First-principles data

compound; case; functional; remark; result
(0001) face of wurtzite-structure ZnO after hydroxylation, carrying 5.6 OH bridges per nm²; "surface O atom (bonded to H and Zn, and to Cl of the adsorbate; 0.6 Å above the adsorbate-free surface's top heavy atom) beside intact adsorbed Cl2, adsorbed at an areal density of 0.92/nm²"; r²SCAN+rVV10; "the slab has an unscreened polarization field; partly dissociated, with a bond stretched by over 18%; at best metastable, as a reacted form is lower; a bond of the surface opens"; "d(O–H) 0.97 Å; d(O–Zn) 2.09 Å; length of the O-Cl bond to the adsorbed species 1.94 Å"
OH- and H-passivated Si(100)-2×1 (one of each per dimer, OH lining one side of the row and H the other); "surface O atom (bonded to H and Si, and to Al of the adsorbate; donating an H bond to O; level with the adsorbate-free surface's top heavy atom) beside intact adsorbed Al(NMe2)3, adsorbed at an areal density of 0.85/nm²"; r²SCAN+rVV10; "the surface is metastable, as it has a lower form; at best metastable, as a reacted form is lower"; "d(O–H) 0.98 Å; d(O–Si) 1.73 Å; length of the O-Al bond to the adsorbed species 1.93 Å; H-bond distance between its own H and the accepting O atom 2.16 Å"